{"compound": "Ca4MgIn3", "space_group": "#166", "system": "Ag_Mg, 1 in 4", "method": "r2SCAN meta-GGA", "unit cell dimension a [angstrom]": 5.436, "unit-cell edge length c [angstrom]": 26.66, "average distance from the dopant site to its 14 nearest neighbors [angstrom]": 3.516, "change in cell volume per atom [%]": -1.104}
{"compound": "ZrTaNbN", "space_group": "#129", "method": "r2SCAN meta-GGA", "unit cell dimension a [angstrom]": 3.321, "unit-cell edge length c [angstrom]": 11.15, "theoretical density [g/cm3]": 10.23, "average nearest-neighbor distance [angstrom]": 2.305, "mean nearest-neighbor distance dNN(Nb) [angstrom]": 2.809, "mean nearest-neighbor distance dNN(Ta) [angstrom]": 2.096}
{"compound": "MgCu3Zn9", "space_group": "#2", "method": "r2SCAN meta-GGA", "unit cell dimension a [angstrom]": 4.986, "b lattice parameter [angstrom]": 6.476, "unit-cell edge length c [angstrom]": 6.584}
{"compound": "Na2TlFeO4", "space_group": "P2/m", "method": "HSE06 hybrid DFT", "unit cell dimension a [angstrom]": 5.561, "b lattice parameter [angstrom]": 3.192, "unit-cell edge length c [angstrom]": 5.734}
{"compound": "Ga5Al2As4Sb3", "space_group": "#1", "method": "r2SCAN meta-GGA", "unit cell dimension a [angstrom]": 4.159, "b lattice parameter [angstrom]": 4.160, "unit-cell edge length c [angstrom]": 23.91}
{"compound": "MgPd2Ga", "space_group": "#194", "system": "Ge_Ga, 1 in 8", "method": "r2SCAN meta-GGA", "unit cell dimension a [angstrom]": 4.265, "unit-cell edge length c [angstrom]": 8.399, "average distance from the dopant site to its 6 nearest neighbors [angstrom]": 2.542, "change in cell volume per atom [%]": -0.047}
{"compound": "KSnH", "space_group": "#11", "method": "r2SCAN meta-GGA", "unit cell dimension a [angstrom]": 5.440, "b lattice parameter [angstrom]": 4.621, "unit-cell edge length c [angstrom]": 7.136, "theoretical density [g/cm3]": 3.176, "average nearest-neighbor distance [angstrom]": 2.108, "angle between the a and c axes of the conventional cell [°]": 112.2}
{"compound": "Hf3CN2", "space_group": "#123", "system": "Zr_Hf (next to 2 C and 4 N), 1 in 24", "method": "r2SCAN meta-GGA", "unit cell dimension a [angstrom]": 3.228, "unit-cell edge length c [angstrom]": 13.72, "average distance from the dopant site to its 6 nearest neighbors [angstrom]": 2.307, "change in cell volume per atom [%]": 0.183}